DFT results

Task: estimate the rev-vdW-DF2 result for solid In2(C6H12NO)2(Me)4 (C6H12NO has SMILES CC([O-])=NC(C)(C)C) (molecular crystal, space group P-1, hypothetical packing copied from the Al analogue).
Answer: d_avg(In–N) 2.358 Å, d_avg(In–O) 2.348 Å, d_avg(In–C) 2.166 Å, shortest H···H contact between neighboring molecules 2.15 Å, shortest intermolecular d(C···H) 2.75 Å and shortest C···C contact between neighboring molecules 3.62 Å

Task: estimate the rev-vdW-DF2 result for solid In2(C6H9F3NO)2(Me)4 (C6H9F3NO has SMILES CC(C)(C)N=C([O-])C(F)(F)F) (molecular crystal, space group P21/c, 2 formula units per primitive cell, hypothetical packing copied from the Al analogue, an ordered model of a disordered crystal).
Answer: d_avg(In–N) 2.443 Å, d_avg(In–O) 2.383 Å, d_avg(In–C) 2.151 Å, shortest H···H contact between neighboring molecules 2.19 Å, shortest intermolecular d(C···H) 2.84 Å and shortest C···C contact between neighboring molecules 3.45 Å